| Formula | Case | Method | Remark | Result |
|---|---|---|---|---|
| the gas-phase reaction ZnMe(NEt2) → ZnHMe + EtN=CHMe | - | CCSD(T)//PBE0-D3(BJ) | not checked against measurements | enthalpy of activation, ΔH‡, at T = 298 K for one step 166.7 kJ/mol |
| amorphous InGaZnO4 of low density (5.53 g/cm³) | O atom (bonded to 1 Ga and 3 Zn at 1.86 to 2.08 Å), defect-free, quenched sample 1 | HSE06 on r2SCAN geometries | such values missed their lab check; a learned potential made the glass | ¹⁷O C_Q -2.53 MHz |
| tetragonal (P42/nmc) HfO2 with In on 18.8% of the cation sites and compensating vacancies on 4.69% of the O sites | stress-free, one quasi-random Hf26In6O61 cell | r2SCAN meta-GGA | the same calculation in r2SCAN+rVV10 missed its lab check; the tetragonal cell is distorted, and is tetragonal only on average | energy above the polar orthorhombic phase (Pca2_1) -18.9 meV per formula unit |
| Mn-doped orthorhombic Pbcn HfO₂ with 6.25% of cation sites doped and charge-compensating O vacancies on 3.12% of O sites | stress-free, one quasi-random Hf30Mn2O62 cell | r2SCAN+rVV10 | not checked against measurements | short lattice constant of the pseudocubic cell 4.945 Å; second-longest pseudocubic lattice parameter 5.188 Å; largest pseudocubic lattice parameter 5.626 Å |